Simulation summary

## Au₃SSe₃V [R3m]
TASK results
remark: doubtful
average electron effective mass: 1.63 m₀